First-principles data

r²SCAN+rVV10 predicts that GaSe [No. 187] has a calculated least direct gap of 1.43 eV. Experiment gives it a smallest direct gap of 2.03 eV (ε, single crystal, 300 K, from excitonic lineshape fit to absorption edge, E perpendicular to c, optical absorption).